DFT results

Crystal, Symmetry, Functional, Computed Eg (with SOC) [eV]
HfFe4In, F-43m, r2SCAN, 0.00